| Compound | Space group | Case | measured | Method | Tr(κL)/3 at 300 K (BTE, ML interatomic potential) [W/m-K] | Lattice thermal conductivity along the most conductive direction at 300 K from the Boltzmann transport equation with a machine-learned potential [W/m-K] | Phonon thermal conductivity κph in the direction where it is lowest, from the Boltzmann equation with an ML potential at 300 K [W/m-K] | Ratio of maximum to minimum directional lattice thermal conductivity at 300 K from the Boltzmann transport equation with a machine learning interatomic potential | Direction-averaged LTC in the isotopically pure limit at 300 K (MLP-based phonon BTE) [W/m-K] | Mean ratio of phonon linewidth to phonon frequency at 300 K from the Boltzmann equation with MLIP force constants [%] |
|---|---|---|---|---|---|---|---|---|---|---|
| rhombohedral TaAl2LiO6 | No. 146 | temperature: 300, grain: 20 | - | Boltzmann equation in PET-MAD, on a structure that the potential relaxed and DFT didn't | 6.77 | 6.95 | 6.40 | 1.09 | 6.80 | 1.78 |
| Cu2GaAlSe4 | I-42m | temperature: 300 | - | Boltzmann equation in PET-MAD, on a structure that the potential relaxed and DFT didn't | 6.59 | 7.03 | 5.70 | 1.23 | 6.67 | 1.92 |
| monoclinic Al3AsS3 | No. 8 | temperature: 300 | - | Boltzmann equation in PET-MAD, on a structure that the potential relaxed and DFT didn't | 18.49 | 25.31 | 11.51 | 2.20 | 18.66 | 0.64 |
| tetragonal MoRbSbO6 | No. 76 | temperature: 300 | - | Boltzmann equation in PET-MAD, on a structure that the potential relaxed and DFT didn't | 1.23 | 1.26 | 1.21 | 1.04 | 1.23 | 3.50 |
| rhombohedral Be5Te4Se | No. 160 | temperature: 300 | - | Boltzmann equation in PET-MAD, on a structure that the potential relaxed and DFT didn't | 42.26 | 46.65 | 33.48 | 1.39 | 57.67 | 0.45 |
| monoclinic Co3YO6 | No. 15 | temperature: 300 | - | Boltzmann equation in PET-MAD, on a structure that the potential relaxed and DFT didn't | 25.32 | 34.05 | 10.41 | 3.27 | 25.34 | 0.54 |
| Li2HfTiIr2GeSi | P-4m2 | temperature: 300 | - | Boltzmann equation in PET-OMat, on a structure that the potential relaxed and DFT didn't | 11.67 | 11.81 | 11.39 | 1.04 | 11.86 | 0.63 |
| cubic Cr2ZnO4 | No. 227 | temperature: 300 | - | Boltzmann equation in PET-OMat, on a structure that the potential relaxed and DFT didn't | 36.64 | 36.64 | 36.64 | 1.00 | 38.02 | 0.58 |
| BaMgPt2O6 | P-31m | temperature: 300 | - | Boltzmann equation in PET-MAD, on a structure that the potential relaxed and DFT didn't | 6.74 | 9.27 | 1.70 | 5.46 | 6.93 | 1.54 |
| tetragonal CoKO2 | No. 129 | temperature: 300 | - | Boltzmann equation in PET-OMat, on a structure that the potential relaxed and DFT didn't | 6.51 | 7.86 | 3.81 | 2.06 | 6.54 | 2.60 |
| tetragonal MgF2 | No. 136 | temperature: 300 | thermal conductivity 0.151 W/(cm K) (293 K) | Boltzmann equation in PET-MAD, on a structure that the potential relaxed and DFT didn't | 22.75 | 29.86 | 19.20 | 1.56 | 23.10 | 1.10 |
| tetragonal ZnCdSe2 | No. 122 | temperature: 300, grain: 50 | - | Boltzmann equation in PET-MAD, on a structure that the potential relaxed and DFT didn't | 6.03 | 6.25 | 5.59 | 1.12 | 6.15 | 1.77 |
| trigonal PrBa2Sb2Br | No. 164 | temperature: 300 | - | Boltzmann equation in PET-OMat, on a structure that the potential relaxed and DFT didn't | 1.14 | 1.42 | 0.60 | 2.37 | 1.15 | 3.20 |
| orthorhombic InCd2NaO4 | No. 20 | temperature: 300 | - | Boltzmann equation in PET-MAD, on a structure that the potential relaxed and DFT didn't | 4.37 | 5.14 | 3.64 | 1.41 | 4.38 | 3.56 |
| orthorhombic Ir2MgSe2S2 | No. 74 | temperature: 300 | - | Boltzmann equation in PET-MAD, on a structure that the potential relaxed and DFT didn't | 17.06 | 18.52 | 16.28 | 1.14 | 17.37 | 0.51 |
| tetragonal VYO4 | No. 141 | temperature: 300 | thermal conductivity 9.5 W/(m K) (single crystal, along c, undoped, approximate literature average) | Boltzmann equation in PET-MAD, on a structure that the potential relaxed and DFT didn't | 9.21 | 12.93 | 7.35 | 1.76 | 9.23 | 1.81 |